Simulation summary

formula & symmetry & theory & calculated E_g^dir [eV] \\
\hline
trigonal N₃RbTi₂ & P3̄m1, No. 164 & HSE06 & 2.42 \\
rhombohedral Ag₂CaCl₆Hg & R3̄, No. 148 & HSE06 & 3.12 \\
tetragonal CuPb₄RbTe₅ & I4̄, No. 82 & HSE06 & 1.67 \\
KYS2 & R-3m & PBE & 3.04 \\
orthorhombic OsPSb & Pmn2₁, No. 31 & HSE06 & 1.64 \\
CaGeP2S6 & P21/c & HSE06 & 3.21 \\
rhombohedral AsCsF₆Sn & R3m, No. 160 & r2SCAN & 4.56 \\
tetragonal Cd₄GeI₄ & I4̄, No. 82 & HSE06 & 1.91 \\